First-principles data

Calculations on Cs₂PbSnI₅Cl in Pmmm, #47 with PBEsol yield a hole mass (harmonic mean over directions) of 0.108 m_e.

With r2SCAN+D3(BJ), we obtain for HfZrS₄ in C2/m, #12 a hole mass (harmonic mean over directions) of 0.789 m_e.

With PBE, we obtain for Ba₄ZnCd₃O₄Se₄ in Pm, #6 a hole mass (harmonic mean over directions) of 0.407 m_e.

Calculations on Na₂TaNbO₆ in R3, #146 with r²SCAN (remark: doubtful) yield a hole mass (harmonic mean over directions) of 4.849 m_e.

Calculations on Mg₃SnSi₂N₆ in P31m, #157 with PBE+D3 yield a hole mass (harmonic mean over directions) of 1.372 m_e and an energy of mixing from MgSnN2 and MgSiN2 in the P3m1 structure of -45.36 meV/atom.

Calculations on MgZn₃Se₄ in P-43m, #215 with rev-vdW-DF2 yield a hole mass (harmonic mean over directions) of 0.254 m_e and an energy of mixing from ZnSe and MgSe in the F-43m structure of 13.33 meV/atom.

Calculations on Bi₄S₅Te in C2/m, #12 with PBE+D3(BJ) yield a hole mass (harmonic mean over directions) of 0.340 m_e.

Calculations on Cd₄ZnS₂Se₃ in Imm2, #44 with optB88-vdW yield a hole mass (harmonic mean over directions) of 0.223 m_e.